Calculated properties

SCAN gives a slab cut parallel to the (100) plane of Ga2InP2As (thickness ≈ 8 Å, indices referred to the ordered cell) an electron affinity (EA) of 3.90 eV.
r²SCAN predicts that a substitutional In impurity at the Cd site (In_Cd) in a sheet of CdCl2 (doped with 25% indium) (remark: doubtful) has an electron affinity (EA) of 5.06 eV.
PW91 gives the (100) surface plane of tetragonal AuKCl4 in I4/mcm, No. 140 (film 10.6 angstroms in thickness) an electron affinity (EA) of 5.55 eV.
HSE06@PBE gives the (11-20) surface plane of trigonal ordered Ga0.5Al0.5N in P3m1, No. 156 (film 9.4 angstroms in thickness) an electron affinity (EA) of 3.11 eV.
HSE06@PBE predicts that the (010) surface plane of monoclinic Sr2CN2Cl2 in C2/m, No. 12 (film 4.2 angstroms in thickness) has an electron affinity (EA) of 1.70 eV.
GGA-PBE gives the (010) surface plane of orthorhombic Cd3SSeTe in Imm2, No. 44 (film 8.9 angstroms in thickness) an electron affinity (EA) of 4.28 eV.
Experiment gives HfO2 (phase not stated) an electron affinity of 2.7 eV. GGA-PBE predicts that the (001) surface plane of monoclinic HfO2 (film 5.2 angstroms in thickness) has an electron affinity (EA) of 2.78 eV.
HSE06@PBE gives the (100) surface of In3Ga2AlP6 in C2 (6.0 Å film) an electron affinity (EA) of 4.60 eV.
WC gives the (11-20) surface of InAlPSb in P3m1 (6.4 Å film) an electron affinity (EA) of 4.70 eV.
In experiments on the (110) surface of AlSb (F-43m), the electron affinity is 3.65 eV (single crystal, (110) face, photoelectric threshold minus gap). SCAN gives the (110) surface plane of zinc blende AlSb (film 4.4 angstroms in thickness) an electron affinity (EA) of 3.74 eV.
r²SCAN+D3(BJ)-ATM predicts that the (11-20) surface of MgZn2O3 in P3m1 (9.8 Å film) has an electron affinity (EA) of 3.67 eV.
PBEsol+D3 gives a nanosheet of SnS2 an electron affinity (EA) of 5.33 eV.
GGA-PBEsol gives the (010) surface plane of orthorhombic TaLaO4 (film 7.3 angstroms in thickness) an electron affinity (EA) of 3.25 eV.
PW91 gives the (100) surface plane of orthorhombic Al3Ga2P3As2 in Imm2, No. 44 (film 4.0 angstroms in thickness) an electron affinity (EA) of 3.69 eV.
GGA-PBEsol predicts that the (11-20) surface of InGaAs2 in P3m1 (4.1 Å film) has an electron affinity (EA) of 3.75 eV.
r²SCAN gives the (11-20) surface plane of trigonal SnSi2Ge3 in P3m1, No. 156 (8.0 Å layer with hydrogen surface passivation) an electron affinity (EA) of 3.25 eV.
GGA-PBEsol predicts that the (10-11) surface plane of rhombohedral Li6TeO6 in R-3, No. 148 (film 15.0 angstroms in thickness) has an electron affinity (EA) of 2.25 eV.
r²SCAN gives a nanosheet of InSbTe3 (remark: doubtful) an electron affinity (EA) of 4.49 eV.
DFT-LDA gives the (11-20) surface plane of rhombohedral ordered Hg0.5Zn0.5Se in R3m, No. 160 (film 6.2 angstroms in thickness) an electron affinity (EA) of 4.36 eV.
GGA-PBEsol predicts that the (100) surface plane of monoclinic MgSiO3 in C2/m, No. 12 (film 10.3 angstroms in thickness) has an electron affinity (EA) of 3.31 eV.
In experiments on In2O3 (Ia-3), the electron affinity is 4.5 eV. DFT-LDA gives the (0001) surface of corundum-type In2O3 in R-3c (7.4 Å film) an electron affinity (EA) of 5.67 eV.
GGA-PBEsol predicts that the (010) surface plane of monoclinic AlCu2ScO4 in C2/m, No. 12 (film 7.6 angstroms in thickness) has an electron affinity (EA) of 2.39 eV.
DFT-LDA gives the (11-20) surface of Mg3SSe2 in P3m1 (6.2 Å film) an electron affinity (EA) of 3.41 eV.
GGA-PBE predicts that the (11-20) surface plane of trigonal AlGaNAs in P3m1, No. 156 (film 7.2 angstroms in thickness) has an electron affinity (EA) of 4.52 eV.
rev-vdW-DF2 predicts that the (11-20) surface plane of trigonal Cd3S2Se in P3m1, No. 156 (film 8.5 angstroms in thickness) has an electron affinity (EA) of 4.63 eV.
Experiment gives GaSb (cubic, F-43m) an electron affinity of 4.06 eV (300 K). r²SCAN gives the (10-10) surface plane of wurtzite GaSb (film 3.8 angstroms in thickness) an electron affinity (EA) of 3.68 eV.
HSE gives a nanosheet of Pb3BrCl5 an electron affinity (EA) of 3.98 eV.
GGA-PBE gives the (11-20) surface plane of CuPt-ordered In0.5Ga0.5Sb in R3m, No. 160 (film 4.4 angstroms in thickness) an electron affinity (EA) of 3.71 eV.
GGA-PBE predicts that the (010) surface plane of monoclinic ordered AlAs0.75Sb0.25 in Cm, No. 8 (film 6.2 angstroms in thickness) has an electron affinity (EA) of 4.99 eV.
GGA-PBE gives the (010) surface of CuInSSe in Cc (12.1 Å film) an electron affinity (EA) of 4.54 eV.
HSE gives a neutral Se vacancy in a sheet of HfSSe (36-atom cell) (remark: doubtful: the step to a band edge, which was taken from another method's bands, may not hold here) an electron affinity (EA) of 4.68 eV.
DFT-LDA gives the (11-20) surface of GeSi3 in R3m (5.8 Å film, hydrogen-capped) an electron affinity (EA) of 3.51 eV.